First-principles data

| formula | case | functional | remark | -1/-2 CTL with respect to the VBM of Si [eV] |
|---|---|---|---|---|
| near-interfacial Pt_Si defect with H incorporated in SiO₂-on-Si(001) | in the silicon, 3.6 Å away from interface 1 | HISS | one site in one model; one charge is only metastable; not checked against measurements | 1.66 |